According to r²SCAN+rVV10, Ta5C4S in R-3m has a net magnetic moment μ of 0.0 μB/atom.
At the r²SCAN+D4 level, Cd(OH)2·H2O in Cm shows a D_calc of 3.89 g/cm3 and a signed distance to the hull of all other phases (positive above) of 32 meV per atom.